- O vacancy near the o-Hf0.5Zr0.5O2(100)/a-SiO2 interface, 1.8 Å into the orthorhombic Hf0.5Zr0.5O2 from interface 1, at a site bonded to 2 Hf + 1 Zr: HISS (remark: one site in one model; a metastable level in HSE06; the same calculation in HSE06 missed its lab check) transition level above valence band of orthorhombic Hf0.5Zr0.5O2 (+1/0) 4.67 eV, transition level above valence band of orthorhombic Hf0.5Zr0.5O2 (0/-1) 5.96 eV, transition level above valence band of orthorhombic Hf0.5Zr0.5O2 (-1/-2) 5.87 eV